First-principles data

[AM05] ilmenite-type CuVO3 (space group No. 148), Cd-for-vanadium substitution, 1 in 8: theoretical largest E_g near the Fermi energy = 0.800 eV, theoretical HOMO-LUMO gap = 0.000 eV
[HSE06] wolframite-type scandium orthotantalate, Mn-for-Ta substitution, 1 in 8: theoretical largest E_g near the Fermi energy = 2.528 eV, theoretical HOMO-LUMO gap = 0.837 eV, cell spin magnetic moment = 2 μ_B, maximum local spin moment = 2.471 μ_B
[HSE06] Be3ZnS3Se (space group No. 160), Te-for-Se substitution, 1 in 4: theoretical largest E_g near the Fermi energy = 1.857 eV, theoretical HOMO-LUMO gap = 1.857 eV
[PBEsol] Na4MoN2O2 (space group No. 2), neutral Mo-site vacancy, 36-atom cell: theoretical largest E_g near the Fermi energy = 1.647 eV, theoretical HOMO-LUMO gap = 1.647 eV
[PBEsol] LaAgGeTe3 (space group No. 11), neutral Te-site vacancy (next to 1 Ag, 2 Ge and 3 La), 24-atom cell: theoretical largest E_g near the Fermi energy = 0.672 eV, theoretical HOMO-LUMO gap = 0.672 eV
[B1WC] brownmillerite Sr2In2O5 (space group No. 46): theoretical largest E_g near the Fermi energy = 2.194 eV, theoretical HOMO-LUMO gap = 2.194 eV
[HSEsol] Na2MgC2O6 (space group R-3): theoretical largest E_g near the Fermi energy = 6.490 eV, theoretical HOMO-LUMO gap = 6.490 eV
[PBEsol] Zn4P6N12O (space group I-43m), Ga substituting for Zn, 1 in 8: theoretical largest E_g near the Fermi energy = 1.975 eV, theoretical HOMO-LUMO gap = 0.251 eV